{"formula": "CaSrSn2O6", "sg": "P4/mmm", "xc": "PET-OMAD-S (machine-learned potential)", "volume [Å³/atom]": 13}